DFT results

| compound | space group | case | functional | surface energy [J/m²] |
|---|---|---|---|---|
| Sr2CaF6 | P-3m1, #164 | (11-20)-oriented surface, slab thickness = 7.9 Å | DFT (LDA) | 0.7 |